Computed values

According to PET-OMat-S (machine-learned potential), BaSrNiF6 (space group P3m1) (remark: doubtful: the cell and its end members may not have kept one structure) has an energy of mixing from Ba2NiF6 and Sr2NiF6 in the P-3m1 structure of 14.01 meV/atom.